Calculated properties

Calculations on tetragonal Cu2LiS4V (space group P-42m) with hybrid DFT (HSE06) yield a magnetization M of 0.00 Bohr magnetons per atom.
With r²SCAN+rVV10, we obtain for monoclinic Cs2GeSnTe4 (space group P21/c) a magnetization M of 0.00 Bohr magnetons per atom.
With DFT (r2SCAN), we obtain for orthorhombic germanium oxide (space group Pbcn) a magnetization M of 0.00 Bohr magnetons per atom.
Calculations on tetragonal Li5O16Ti8 (space group P-42m) with DFT (r2SCAN) (remark: the magnetic order is undecided) yield a magnetization M of 0.03 Bohr magnetons per atom.
With DFT (PBEsol), we obtain for rhombohedral silicon hexaboride (space group R-3m) a magnetization M of 0.07 Bohr magnetons per atom.
Calculations on monoclinic Al2MgSb2Te2Zn (space group Pm) with DFT (r2SCAN) yield a magnetization M of 0.00 Bohr magnetons per atom.
With DFT (r2SCAN), we obtain for monoclinic Mg3N5Nb2 (space group C2/m) a magnetization M of 0.00 Bohr magnetons per atom.
Calculations on monoclinic Cl3S3TiZr2 (space group P2/c) with r²SCAN+rVV10 yield a magnetization M of 0.00 Bohr magnetons per atom.
Calculations on monoclinic Al6O12Te (space group C2/m) with hybrid DFT (HSE06) yield a magnetization M of 0.00 Bohr magnetons per atom.
With r²SCAN+U, we obtain for monoclinic Hg2Ni3O8Te (space group P2/c) a magnetization M of 0.00 Bohr magnetons per atom.
With DFT (r2SCAN), we obtain for BeWO4 (space group F-43m) a magnetization M of 0.00 Bohr magnetons per atom.
With r²SCAN+rVV10, we obtain for tetragonal gallium(III) arsenide (space group P42/mnm) a magnetization M of 0.00 Bohr magnetons per atom.
With hybrid DFT (HSE06), we obtain for monoclinic Bi4F9Mg2NaO4 (space group C2/c) a magnetization M of 0.00 Bohr magnetons per atom.
With r²SCAN+rVV10, we obtain for Cs2AgNbTe4 (space group Fddd) a magnetization M of 0.00 Bohr magnetons per atom.
Calculations on trigonal CdSb2SrZn (space group P3m1) with DFT (r2SCAN) yield a magnetization M of 0.00 Bohr magnetons per atom.
Calculations on Nd2TiO5 (space group P21/c) with DFT (PBEsol) (remark: 4f moments left out) yield a magnetization M of 0.00 Bohr magnetons per atom.